Calculated properties

Mg in place of Hf at the 180° domain wall on (010) in polar orthorhombic (Pca21) HfO2, with the tetragonal pattern reversed and the polar layers in register, which is locally Pbca, charge -2, defect at (0, 0, 0) of the non-polar parent's cell, one defect per 53 Å² of wall, wall moving with oxygen crossing the cation plane; LDA on r2SCAN+rVV10 geometries (remark: not checked against measurements; uncorrected for its images' field, which can attract the wall); easier-direction activation barrier for a domain-wall step across the defect 0.929 eV; Ea for the wall step through the defect, harder direction 0.991 eV; Ea for domain-wall motion past the defect (overall, easy direction) 0.972 eV; largest overall uphill energy for the domain wall to get past the defect, harder of the two directions 1.004 eV
bare W(110) slab, surface W atom (bonded to 10 W, and to S of the adsorbate; level with the adsorbate-free surface's top heavy atom; one of 2 alike) beside reacted HexSH (split into C6H13S (on W) and H (on W)), coverage 0.88 per nm²; RPBE ΔSCF on r2SCAN+rVV10 geometries (remark: its lab check passed, but had no case like this; other products may be lower); Fermi-referenced W 4f7/2 XPS binding energy calibrated to a single measured peak 31.17 eV; W 4f7/2 binding energy shift relative to the substrate peak -0.22 eV